Simulation summary

- Ga₂Ni₂Sc (space group I4/mmm): r2SCAN unscreened plasma frequency 4.49 eV, root mean square (RMS) electron velocity on the Fermi surface 4.39 ×10⁵ m/s, product of electrical resistivity ρ and carrier mean free path λ 11.4 ×10⁻¹⁶ Ω m², ω_p,min 3.56 eV, maximum plasma frequency 4.88 eV, figure of merit ρλ along the optimal transport axis 9.49 ×10⁻¹⁶ Ω m²
- Ba4GaBi (space group C2/c): r2SCAN unscreened plasma frequency 1.22 eV, root mean square (RMS) electron velocity on the Fermi surface 2.53 ×10⁵ m/s, product of electrical resistivity ρ and carrier mean free path λ 92.5 ×10⁻¹⁶ Ω m², ω_p,min 1.03 eV, maximum plasma frequency 1.44 eV, figure of merit ρλ along the optimal transport axis 65.2 ×10⁻¹⁶ Ω m²
- CsCmO₃ (space group Pm3̄m): r2SCAN unscreened plasma frequency 2.42 eV, root mean square (RMS) electron velocity on the Fermi surface 2.25 ×10⁵ m/s, product of electrical resistivity ρ and carrier mean free path λ 22.9 ×10⁻¹⁶ Ω m², transport spin polarisation 100 %
- Cu₄MnZn (space group P4/mmm): r2SCAN unscreened plasma frequency 5.94 eV, root mean square (RMS) electron velocity on the Fermi surface 7.74 ×10⁵ m/s, product of electrical resistivity ρ and carrier mean free path λ 11.3 ×10⁻¹⁶ Ω m², ω_p,min 2.98 eV, maximum plasma frequency 6.96 eV, figure of merit ρλ along the optimal transport axis 8.41 ×10⁻¹⁶ Ω m²
- BaNiSr₃ (space group I4mm): r2SCAN+rVV10 unscreened plasma frequency 1.57 eV, root mean square (RMS) electron velocity on the Fermi surface 2.45 ×10⁵ m/s, product of electrical resistivity ρ and carrier mean free path λ 55.0 ×10⁻¹⁶ Ω m², ω_p,min 1.48 eV, maximum plasma frequency 1.73 eV, figure of merit ρλ along the optimal transport axis 44.9 ×10⁻¹⁶ Ω m²
- TiPd4Zn3 (space group Pmma): r2SCAN unscreened plasma frequency 3.42 eV, root mean square (RMS) electron velocity on the Fermi surface 4.23 ×10⁵ m/s, product of electrical resistivity ρ and carrier mean free path λ 19.0 ×10⁻¹⁶ Ω m², ω_p,min 2.56 eV, maximum plasma frequency 3.82 eV, figure of merit ρλ along the optimal transport axis 15.7 ×10⁻¹⁶ Ω m²
- CoGe₂Zr₆ (space group P6̄2m): r2SCAN unscreened plasma frequency 3.14 eV, root mean square (RMS) electron velocity on the Fermi surface 2.55 ×10⁵ m/s, product of electrical resistivity ρ and carrier mean free path λ 13.6 ×10⁻¹⁶ Ω m², ω_p,min 2.40 eV, maximum plasma frequency 4.25 eV, figure of merit ρλ along the optimal transport axis 7.86 ×10⁻¹⁶ Ω m²
- AgGe₂Se₂Te (space group Cmc2₁): r2SCAN+rVV10 unscreened plasma frequency 1.90 eV, root mean square (RMS) electron velocity on the Fermi surface 3.04 ×10⁵ m/s, product of electrical resistivity ρ and carrier mean free path λ 47.3 ×10⁻¹⁶ Ω m², ω_p,min 0.84 eV, maximum plasma frequency 2.87 eV, figure of merit ρλ along the optimal transport axis 23.3 ×10⁻¹⁶ Ω m²
- GeRhV (space group Pnma): r2SCAN unscreened plasma frequency 2.07 eV, root mean square (RMS) electron velocity on the Fermi surface 1.73 ×10⁵ m/s, product of electrical resistivity ρ and carrier mean free path λ 21.2 ×10⁻¹⁶ Ω m², ω_p,min 1.41 eV, maximum plasma frequency 2.50 eV, figure of merit ρλ along the optimal transport axis 15.3 ×10⁻¹⁶ Ω m²
- Ca5Pd6Ge6 (space group Im-3m): r2SCAN unscreened plasma frequency 3.93 eV, root mean square (RMS) electron velocity on the Fermi surface 6.33 ×10⁵ m/s, product of electrical resistivity ρ and carrier mean free path λ 21.4 ×10⁻¹⁶ Ω m²
- Y2Ni2Se (space group R-3m): r2SCAN unscreened plasma frequency 2.79 eV, root mean square (RMS) electron velocity on the Fermi surface 3.25 ×10⁵ m/s, product of electrical resistivity ρ and carrier mean free path λ 26.0 ×10⁻¹⁶ Ω m², ω_p,min 2.13 eV, maximum plasma frequency 3.06 eV, figure of merit ρλ along the optimal transport axis 22.1 ×10⁻¹⁶ Ω m²
- C₂₆H₂₂N₆S₈ (space group P1̄): r2SCAN+rVV10 unscreened plasma frequency 0.47 eV, root mean square (RMS) electron velocity on the Fermi surface 1.55 ×10⁵ m/s, product of electrical resistivity ρ and carrier mean free path λ 372 ×10⁻¹⁶ Ω m², ω_p,min 0.04 eV, maximum plasma frequency 0.79 eV, figure of merit ρλ along the optimal transport axis 135 ×10⁻¹⁶ Ω m²